1. bare amorphous Al₂O₃ substrate, bis(cyclopentadienyl)ruthenium adsorbed, lateral cell area: 1.11 nm²: r²SCAN+rVV10 (remark: includes a rearrangement of the surface; one patch of a glass that a learned potential made) shortest distance from the molecule's C to the surface's Al 2.51 Å, net Bader charge of the adsorbed molecule 0.10 e